Simulation summary

crystal & theory & remark & result \\
\hline
cubic Pb(100)/cubic TaN(100) & r²SCAN+rVV10 & - & work per unit area to separate the interface into two free surfaces 1.05 J m-2; shortest distance across the interface 2.98 Å; ΔΦ (Pb relative to TaN) 0.586 eV \\
cubic Mo(110) on tetragonal Ag2ZnSnS4(103) & r²SCAN+rVV10 with HSE06 band edges & this method failed a lab check: a barrier's change between two metals on one substrate & n-type Schottky barrier height 0.938 eV; p-type Schottky barrier height 0.387 eV \\
double perovskite barium indium tantalate & DFT-r2SCAN & - & formation enthalpy -2.98 eV/atom \\
hexagonal KSnAs(10-10)/cubic SrS(100) & r²SCAN+rVV10 & - & work per unit area to separate the interface into two free surfaces 0.555 J m-2; shortest distance across the interface 2.63 Å; interface dipole potential 0.602 eV \\